ordered Cd0.6Zn0.4S0.4Te0.6 in R3m by HSE12s → calculated bandgap 0.86 eV
titanium rhodium nickel boride (Ti2Rh4Ni2B) in I4/mmm by r2SCAN+rVV10 → atomic volume 12.5 Å3/atom
Ag-Cu compound AgCu in P4/nmm, (100) surface plane, 4.3 Å thick film by vdW-DF-C09 → WF 4.13 eV
In4AlP2As3 in Cm, (010) surface, 8.4 Å film by HISS → calculated bandgap 2.12 eV
La-Ag-Al compound La8Ag2Al in C2/m by HISS → D(E) averaged from about 0.4 eV below to about 0.4 eV above EF 0.778 states/eV per atom
FeCo2Si2 in Pmma by optB86b-vdW → D(E) averaged from about 0.4 eV below to about 0.4 eV above EF 0.783 states/eV per atom, DOS spin polarization near EF -32.39 %, maximum site-projected spin moment 1.905 μB
ordered NbW0.5Mo0.5 in P4/mmm, neutral W-on-Mo antisite defect, 32 atoms per supercell, pure elements as reference by PET-OMAD-S (machine-learned potential) → defect formation energy 0.18 eV
V-Sn compound V5Sn in Cmmm by MACE-MPA-0 (machine-learned potential) → Debye temperature from elastic constants 394.3 K
Sc-Pt-Ga compound Sc2Pt2Ga in Immm, (100) surface plane, 8.5 Å thick film by HSE06 → calculated bandgap 0.00 eV
Hf2ZrS2Se4 in C2/m, sheet, 2 layers by HSE06+D3 → calculated bandgap 1.35 eV
Ru-Rh compound RuRh, (10-11)-cut slab, approximately 9 Å in thickness, {20-21}-oriented in the parent hexagonal frame, platinum in place of the outermost rhodium by r2SCAN → calculated bandgap 0.00 eV
YTi6Sn4 in R-3m by LDA (remark: doubtful: it includes the strain energy of another functional's geometry) → E_f -0.47 eV/atom
La-Ni-Zn compound LaNi2Zn5 in Immm by HSE06 → calculated bandgap 0.00 eV
ordered CuAl0.75Ga0.25Te2 in C2 by SevenNet-0 (machine-learned potential) → atomic volume 28.0 Å3/atom
PdSi3P4 in I-42m, B substituting for Si (site 2 of 2), 1 in 12 by MS2 (remark: doubtful: it includes the strain energy of another functional's geometry) → substitutional energy 0.49 eV
Ca-Mg-Cu compound CaMgCu in P31m by MS1 → D(E) averaged from about 0.4 eV below to about 0.4 eV above EF 0.568 states/eV per atom
Nb-Cr compound Nb3Cr in Fm-3m by r2SCAN → D(E) averaged from about 0.2 eV below to about 0.2 eV above EF 1.242 states/eV per atom, average Fermi velocity 4.865 10⁵ m/s
Pd8PtTe6 in P1, far pair by r2SCAN → shortest Pt–Pt distance 4.603 Å
(11-20)-oriented AsLa2Pd2Si surface in P-6m2, 10.7 Å thick film by r2SCAN+SOC (remark: doubtful: it includes the strain energy of another functional's geometry) → surface formation energy 1.30 J/m^2
HfTa5C6 in C2/m, Ti substituting for Ta (site 3 of 3), 1 in 15 by HSE06 → D(E) averaged from about 0.4 eV below to about 0.4 eV above EF 0.223 states/eV per atom
Ta-W-Mo compound Ta4W3Mo4 in C2/m, (100) surface plane, 14.3 Å thick film by SG4 (remark: doubtful: it includes the strain energy of another functional's geometry) → surface formation energy 3.53 J/m^2
niobium titanium carbide (Nb3Ti5C8) in R3m, substitutional B impurity at the C site (site 2 of 8), x_B = 12.5% by HISS → D(E) averaged from about 0.4 eV below to about 0.4 eV above EF 0.159 states/eV per atom
CuAlTe2 in I-42d by PBEsol → shear modulus (VRH average) 25.50 GPa, Hill Young's modulus EH 66.71 GPa, elastic modulus C11 80.12 GPa, elastic modulus C12 46.50 GPa, elastic modulus C13 47.25 GPa, elastic modulus C33 79.64 GPa
Bi2O2Te in I4/mmm by HSE06 → D(E) averaged from about 0.4 eV below to about 0.4 eV above EF 0.026 states/eV per atom